Simulation summary

- WMoGe4 (Cmmm), (010) surface, 12.3 Å film: r2SCAN+SOC surface energy σ 1.59 J m⁻²
- NiRu2Mo(1 0 0) surface (Imm2, #44), 4.1 Å thin film: r2SCAN+rVV10 (remark: doubtful: it includes the strain energy of another functional's geometry) surface energy σ 3.14 J m⁻²